First-principles data

* Sc₃Zr₃MnSb₂ [P6̄2m, hexagonal]: PET-OMat-S (machine-learned potential) elastic constant C44 53.43 GPa, Poisson's ratio (Hill average) 0.306, longitudinal speed of sound in a polycrystal 4.742 km/s, transverse speed of sound in a polycrystal 2.507 km/s, elastic Debye temperature 298.0 K
* Co₂FeSi [P4/mmm, tetragonal]: BEEF-vdW volume 11.0 Å³ per atom
* MnP-type PdGe [Pnma]: AM05 calculated band gap 0.00 eV
* CsRbMgCrH₆ [P3m1, trigonal], no spin: DFT (r2SCAN) volume 16.8 Å³ per atom
* NaLaTi2O6 [P4/mmm], +1.6% uniaxial strain along [110], other dimensions held: MACE-MPA-0 (machine-learned potential) energy relative to the unstrained cell 2.940 meV/atom, uniaxial stress, positive in tension 4.848 GPa
* Al₅N₃PAs [Imm2, orthorhombic], -0.5% biaxial strain in the (010) plane: DFT (PBEsol) volume 14.0 Å³ per atom
* LiLuNiGe [F4̄3m, cubic]: MS1 calculated band gap 0.63 eV
* PbSb2O6 [P-31m], -1.5% biaxial strain in the (0001) plane: DFT (r2SCAN) hole mass (harmonic mean over directions) 0.655 m_e, energy relative to the unstrained cell 6.162 meV/atom, mean in-plane stress, positive in tension -4.424 GPa
* Ir3Rh2 [I4/mmm]: DFT (r2SCAN) volume 14.1 Å³ per atom
* S (sulfur) [I4/mmm, tetragonal]: r2SCAN+D3(BJ) density of states within about 0.2 eV of the Fermi level 0.314 states/eV per atom, mean Fermi velocity 9.167 10⁵ m/s
* Ge₄SeTe₃ [Cm, monoclinic]: DFT (PBEsol) (remark: doubtful: the gap is so narrow that the bands may be inverted) hole mass (harmonic mean over directions) 0.071 m_e
* Ba₂HfTaO₆ [P4/mmm, tetragonal], -1% biaxial strain in the (110) plane: BEEF-vdW volume 14.3 Å³ per atom
* Ta₄Ga₃Al [Pmm2, orthorhombic], +0.5% uniaxial strain along [001]: hybrid DFT (HSE06) calculated band gap 0.00 eV
* Sc4CdCu2Zn [R-3m]: r2SCAN+SOC formation energy -0.30 eV per atom
* tetragonal molybdenum monoboride, +2% uniaxial strain along [001]: DFT (r2SCAN) lattice constant a 3.101 Å, lattice constant c 17.31 Å, density 8.524 g/cm³, mean distance to the nearest neighbour 2.086 Å, shortest distance from B to its first shell of neighbours 1.863 Å, longest distance from B to its first shell of neighbours 1.863 Å [experiment: unstrained MoB (tetragonal, I41/amd): density 8.77 g/cm³ (X-ray density); unstrained MoB (α, MoB type, I41/amd): a = 3.11, c = 16.97 Å]
* VMo5N3 [P3m1]: PET-OMAD-S (machine-learned potential) shear modulus (Hill average) 128.9 GPa, Young's modulus (Hill average) 339.0 GPa, elastic constant C11 458.6 GPa, elastic constant C12 203.3 GPa, elastic constant C13 226.3 GPa, elastic constant C33 525.4 GPa
* Hf₂ZrO [Cc, monoclinic]: DFT (PBEsol) bulk modulus 153 GPa
* LaTaO₄ (lanthanum tantalate) [I4₁/a, tetragonal]: TASK (remark: doubtful) hole mass (harmonic mean over directions) 2.378 m_e
* Hf3Ge2 [P4/mbm], +6.75% shear strain between [001] and [110]: hybrid DFT (HSE06) density of states within about 0.2 eV of the Fermi level 0.483 states/eV per atom, energy relative to the unstrained cell 30.36 meV/atom, shear stress 7.610 GPa
* Zn₇S₃Se₄ [Imm2, orthorhombic], +1% biaxial strain in the (001) plane: DFT (PBEsol) hole mass (harmonic mean over directions) 0.305 m_e, energy relative to the unstrained cell 0.942 meV/atom, mean in-plane stress, positive in tension 0.819 GPa
* TiSe₅ [Cmcm, orthorhombic], -1.2% biaxial strain in the (010) plane: mBEEF (remark: doubtful) extinction coefficient at 589 nm 2.679
* MgPdGa [P2₁/c, monoclinic]: DFT (PBEsol) bulk modulus 84 GPa
* BaSr3Zr4O12 [Amm2]: MN12-SX calculated band gap 5.25 eV
* AgCu4 [P42/m]: MACE-MPA-0 (machine-learned potential) formation energy 0.07 eV per atom